1. Ta2V2AlSn (C2/m): MACE-MPA-0 (machine-learned potential) highest zone-centre vibration of the computed cell 414.8 cm⁻¹, energy of mixing from TaVSn and TaVAl in the Imma structure -21.12 meV/atom
2. MgZnGe2As4 (Pc): GGA-PBEsol highest zone-centre vibration of the computed cell 301.2 cm⁻¹, energy of mixing from ZnGeAs2 and MgGeAs2 in the Pna21 structure 8.059 meV/atom, hole mass (harmonic mean over directions) 0.105 m_e
3. ordered Cs$_{0.5}$Rb$_{0.25}$K$_{0.25}$Cl (P2/m): r²SCAN+D3(BJ) highest zone-centre vibration of the computed cell 150.5 cm⁻¹
4. K$_2$NaH$_3$F$_6$ (C2/m): r²SCAN+D4 highest zone-centre vibration of the computed cell 1421 cm⁻¹, energy of mixing from KHF2 and NaHF2 in the R-3m structure 4.578 meV/atom
5. In3GaNP2As (Pm): PET-OMAD-S (machine-learned potential) highest zone-centre vibration of the computed cell 524.2 cm⁻¹, energy of mixing from In4NP2As and Ga4NP2As in the Pmm2 structure -0.529 meV/atom
6. Ag2B2Te3Se (C2): HSE highest zone-centre vibration of the computed cell 567.8 cm⁻¹
7. Fr$_2$MnI$_2$Cl$_4$ (I4/mmm): r²SCAN highest zone-centre vibration of the computed cell 341.7 cm⁻¹, largest spin moment on one atom 3.274 μB
8. MnTe (Cmc2$_1$), +2.4% uniaxial strain parallel to [100]: MACE-MPA-0 (machine-learned potential) highest zone-centre vibration of the computed cell 171.3 cm⁻¹
9. AuHSe (Aem2): rVV10 highest zone-centre vibration of the computed cell 2186 cm⁻¹
10. ordered BiSBr$_{0.5}$Cl$_{0.5}$ (Pmm2): rVV10 highest zone-centre vibration of the computed cell 268.8 cm⁻¹
11. LuSc3Hf2C4 (C2): PET-MAD-S 1.6 (machine-learned potential) highest zone-centre vibration of the computed cell 588.4 cm⁻¹, energy of mixing from Sc2HfC2 and Lu2HfC2 in the Immm structure 3.378 meV/atom
12. Na2GeBr3Cl (Amm2): PET-OMat-S (machine-learned potential) highest zone-centre vibration of the computed cell 191.5 cm⁻¹
13. ordered Sc$_{0.5}$Al$_{0.5}$N (Cmmm): LDA highest zone-centre vibration of the computed cell 788.7 cm⁻¹
14. Ba$_2$SrIn$_2$AsP$_3$ (Cm): HSE highest zone-centre vibration of the computed cell 304.4 cm⁻¹, energy of mixing from Ba2SrIn2As4 and Ba2SrIn2P4 in the C2/m structure 5.779 meV/atom
15. AgInTe$_2$ (C2): SevenNet-0 (machine-learned potential) highest zone-centre vibration of the computed cell 152.9 cm⁻¹
16. Mn3GaC (Pm-3m): PET-OMat-S (machine-learned potential) highest zone-centre vibration of the computed cell 710.9 cm⁻¹
17. AgF$_3$ (R$\bar{3}$c), constrained to the CuF$_3$ lattice: vdW-DF3-opt1 highest zone-centre vibration of the computed cell 559.3 cm⁻¹
18. Sr$_2$Ag$_2$AsPO$_8$ (Amm2): MACE-MPA-0 (machine-learned potential) highest zone-centre vibration of the computed cell 947.6 cm⁻¹, energy of mixing from SrAgAsO4 and SrAgPO4 in the Cmcm structure 1.359 meV/atom
19. LaMo$_2$C$_2$ (I4/mmm): MACE-MPA-0 (machine-learned potential) (remark: doubtful: it relaxed to a cell whose proportions differ from the given one's by over 8%) highest zone-centre vibration of the computed cell 349.4 cm⁻¹
20. Fr$_4$ZnAsP (R3m): HSE highest zone-centre vibration of the computed cell 378.8 cm⁻¹, energy of mixing from Fr4ZnP2 and Fr4ZnAs2 in the R-3m structure 0.633 meV/atom
21. B$_2$SbAs (P$\bar{4}$m2): r²SCAN highest zone-centre vibration of the computed cell 709.0 cm⁻¹, energy of mixing from BAs and BSb in the F-43m structure 70.22 meV/atom
22. Pb$_3$GeO$_8$ (R$\bar{3}$): r²SCAN highest zone-centre vibration of the computed cell 649.0 cm⁻¹
23. Ba2MgZnAl (Cm): PET-OMat-S (machine-learned potential) highest zone-centre vibration of the computed cell 269.8 cm⁻¹, energy of mixing from Ba2Zn2Al and Ba2Mg2Al in the Immm structure 10.78 meV/atom
24. Cu2MnI4 (I-42m), on the lattice of Cu2CoI4: GGA-PBEsol highest zone-centre vibration of the computed cell 202.5 cm⁻¹, largest spin moment on one atom 4.250 μB